Simulation summary

Cd(C6H6PO2)Cl·H2O (C2/c) | DD-r2SCANH with spin-orbit coupling | theoretical energy band gap: 6.23 eV
Fe5AlSi4 (P4/mmm) | DFT (r2SCAN) | plasma frequency anisotropy ωp,mid/ωp,max along the principal axes: 1 | integrated solar absorptance A_sol of an optically flat surface: 54 % | daylight transmittance at a film thickness of 10 nm: 24.5 % | quasi-static Q_LSPR (−ε1/ε2) at 555 nm: 0.00 | reflectance R at λ = 555 nm: 48 % | polarization contrast in reflectance at 555 nm: 1 points
Zn2HfO4 (#91) | r2SCAN0 | formation energy per atom: -2.57 eV/atom
FeCo6Ga5 (#65) | Meep, on r2SCAN | WGP extinction ratio at 365 nm: 20.2 dB | wire-grid polarizer transmittance at 365 nm: 65 %